Calculated properties

Ru monomer on Cu(111) with a quarter of the first-layer atoms replaced by Ti by PBEsol (remark: not checked against measurements; the program warned about an electronic state; the added element's arrangement is assumed) → E_a for hopping along the fast-diffusion direction 0.866 eV